| compound | space group | system | method | result |
|---|---|---|---|---|
| V₂Ru₃Fe₃ | R3m | Ti-on-vanadium substitution (Ti_V) (14-fold site), substituted fraction x = 1/8 | DFT (PBEsol) | a-axis length 4.144 Å; cell length c 20.30 Å; average bond length at the dopant site (14 nearest neighbors) 2.710 Å; atomic volume change ΔΩ/Ω0 0.520 % |
| Ba₃In₂As₄ | C2/m | Pb-on-In substitution (PbIn), substituted fraction x = 1/6 | r2SCAN meta-GGA | a-axis length 14.97 Å; lattice constant b 4.574 Å; cell length c 10.30 Å; average bond length at the dopant site (4 nearest neighbors) 2.885 Å; atomic volume change ΔΩ/Ω0 1.229 % |
| bismuth tantalate | P-1 | Ru-on-Bi substitution (RuBi) (site 2 of 2), substituted fraction x = 1/4 | HSE06 hybrid DFT | a-axis length 5.585 Å; lattice constant b 7.768 Å; cell length c 7.810 Å; average bond length at the dopant site (7 nearest neighbors) 2.458 Å; atomic volume change ΔΩ/Ω0 1.145 % |
| ordered Hg₀.₅Zn₀.₅O | I-42d | Ag-on-Hg substitution (AgHg), substituted fraction x = 1/8 | r2SCAN meta-GGA | a-axis length 5.044 Å; cell length c 9.009 Å; average bond length at the dopant site (4 nearest neighbors) 2.234 Å; atomic volume change ΔΩ/Ω0 -1.137 % |
| Ag3NO3Se | R3c | Br substituting for Se, 1 in 4 | r2SCAN meta-GGA | a-axis length 8.623 Å; cell length c 10.97 Å; average bond length at the dopant site (4 nearest neighbors) 1.899 Å; atomic volume change ΔΩ/Ω0 -1.441 % |
| wurtzite ZnTe | P63mc | Ta substituting for Zn, 1 in 18 | r2SCAN meta-GGA | a-axis length 4.337 Å; cell length c 7.110 Å; average bond length at the dopant site (4 nearest neighbors) 2.736 Å; atomic volume change ΔΩ/Ω0 1.256 % |
| Rh₇Sn | Fm-3m | Pb-on-Sn substitution (PbSn), substituted fraction x = 1/4 | r2SCAN meta-GGA | a-axis length 7.734 Å; average bond length at the dopant site (12 nearest neighbors) 2.763 Å; atomic volume change ΔΩ/Ω0 0.611 % |
| K2NiF4-type barium orthostannate | - | Pb-on-Sn substitution (PbSn), substituted fraction x = 1/5 | HSE06 hybrid DFT | a-axis length 4.186 Å; cell length c 13.24 Å; average bond length at the dopant site (6 nearest neighbors) 2.147 Å; atomic volume change ΔΩ/Ω0 1.485 % |